Computed values

When a surface Al atom (bonded to 4 O, and to N of the adsorbate; 1.7 Å below the adsorbate-free surface's top heavy atom) beside intact adsorbed Mo(NtBu)2(NMe2)2 on amorphous Al2O3 with 7.2 OH per nm² (coverage 0.45 per nm²) is calculated with PBEsol ΔSCF on r²SCAN+rVV10 geometries (remark: its lab check passed, but had no case like this; one small patch, and a learned potential made the glass; the surface is metastable, as it has a lower form; at best metastable, as a reacted form is lower; a bond of the surface opens), the Al 2p3/2 relative binding energy (substrate line set to zero) is 0.35 eV.